Calculated properties

vitreous TeO2, reaction Te-O + HF → Te-F + H-O of one molecule with one Te-O bond, post-reaction structure for a 1.99 Å scissile bond chosen as representative, where the attacked tellurium had 4 O ligands and the leaving oxygen bound 2 Te at 126° to the bond | r2SCAN+rVV10 (remark: a learned potential made the glass; other bonds change too; the molecule splits at another bond first; the attacked bond doesn't fully break) | Te(attacked)–O(leaving) distance: 1.99 angstrom | d(Te–F) between the attacked atom and the F from the molecule: 2.13 angstrom | interatomic distance between the reacting molecule's F and the migrating H: 2.15 angstrom | O···H distance (leaving atom to transferred atom): 0.99 angstrom